Computed values

GGA-PBEsol run on SrLuZn2Ga2 [P-3m1] finished: basal-plane ρλ = 14.78 10⁻¹⁶ Ω m², ρ0λ along c = 24.27 10⁻¹⁶ Ω m², Poisson's ratio (Voigt–Reuss–Hill average) = 0.207, isotropic aggregate VP = 4.095 km/s, polycrystalline transverse sound velocity = 2.489 km/s, θD from the mean sound velocity = 296.4 K
r²SCAN run on Hf2GaN [R3m], at 10 GPa finished: basal-plane ρλ = 13.31 10⁻¹⁶ Ω m², ρ0λ along c = 22.81 10⁻¹⁶ Ω m²
GGA-PBEsol run on D022 MoNi3 finished: basal-plane ρλ = 6.476 10⁻¹⁶ Ω m², ρ0λ along c = 25.78 10⁻¹⁶ Ω m², Poisson's ratio (Voigt–Reuss–Hill average) = 0.319, isotropic aggregate VP = 6.394 km/s, polycrystalline transverse sound velocity = 3.300 km/s, θD from the mean sound velocity = 488.1 K
GGA-PBEsol run on HfNbIn [I4mm] finished: basal-plane ρλ = 12.37 10⁻¹⁶ Ω m², ρ0λ along c = 16.53 10⁻¹⁶ Ω m²
GGA-PBEsol run on SrIrPdGa2 [I-4m2] finished: basal-plane ρλ = 18.23 10⁻¹⁶ Ω m², ρ0λ along c = 12.33 10⁻¹⁶ Ω m², Poisson's ratio (Voigt–Reuss–Hill average) = 0.293, isotropic aggregate VP = 4.044 km/s, polycrystalline transverse sound velocity = 2.187 km/s, θD from the mean sound velocity = 272.5 K
GGA-PBEsol run on Pt2AuZn3 [P4/mmm] finished: basal-plane ρλ = 12.89 10⁻¹⁶ Ω m², ρ0λ along c = 9.320 10⁻¹⁶ Ω m², Poisson's ratio (Voigt–Reuss–Hill average) = 0.370, isotropic aggregate VP = 4.016 km/s, polycrystalline transverse sound velocity = 1.823 km/s, θD from the mean sound velocity = 251.3 K
GGA-PBEsol run on Y3IrAg2 [P-3m1] finished: basal-plane ρλ = 11.71 10⁻¹⁶ Ω m², ρ0λ along c = 12.34 10⁻¹⁶ Ω m², Poisson's ratio (Voigt–Reuss–Hill average) = 0.338, isotropic aggregate VP = 4.063 km/s, polycrystalline transverse sound velocity = 2.008 km/s, θD from the mean sound velocity = 241.3 K
r²SCAN run on Au2NiSn [P4/mmm] finished: basal-plane ρλ = 9.409 10⁻¹⁶ Ω m², ρ0λ along c = 9.425 10⁻¹⁶ Ω m²